Q: What does PET-OMat-S (machine-learned potential) give for Y4Zr2CN5 (C2/m)?
A: The V/N is 14.0 A^3/atom.

Q: What does rVV10 give for TaMo3Se7Te (P3m1) (remark: without LO-TO splitting)?
A: The highest optical phonon frequency at Γ is 319 cm-1.

Task: estimate the GGA-PBEsol result for Ti6AgGe (P-6m2) (on the lattice of Ti6AgSn) (remark: doubtful: the average over energy may be far from the value at the Fermi level itself, and can even change the other way).
Answer: electronic density of states near the Fermi level (within about 0.2 eV) 1.200 states/eV per atom

Task: estimate the rVV10 result for BaSb2Te4 (R-3m).
Answer: calculated band gap Eg 0.22 eV

Q: What does GGA-PBEsol give for SrSc2O4 (Ama2) (+1% biaxial strain in the (010) plane)?
A: The wavenumber of the lowest-lying optical phonon at the Brillouin zone centre (negative if imaginary) is -44.03 cm-1, the average high-frequency dielectric constant is 3.504 and the directionally averaged long-wavelength refractive index is 1.872.

Q: What does MACE-MPA-0+D3(BJ) (machine-learned potential) give for Sc2InGaO6 (P-3m1)?
A: The bulk modulus is 155 GPa.

Task: estimate the GGA-PBEsol result for PdAu4Sn (C2/m) (+2.25% biaxial strain in the (010) plane).
Answer: V/N 17.5 A^3/atom

Q: What does r²SCAN give for Mo2IrSi3 (P4/mmm) (+2% biaxial strain in the (110) plane)?
A: The V/N is 13.8 A^3/atom.

Q: What does GGA-PBEsol give for Ga4BSb5 (Imm2)?
A: The V/N is 26.1 A^3/atom.

Task: estimate the SOGGA result for TaIrZn (Imm2) (remark: doubtful: it includes the strain energy of another functional's geometry).
Answer: formation energy per atom -0.32 eV/atom

Task: estimate the HSE result for CuHg2GaSe4 (I-4).
Answer: calculated band gap Eg 0.50 eV

Task: estimate the BEEF-vdW result for ScW2B4 (Immm).
Answer: electronic density of states near the Fermi level (within about 0.2 eV) 0.206 states/eV per atom